Calculated properties

- hafnium indium nitride Hf3InN (#221): PBEsol volume per atom 17.2 A^3/atom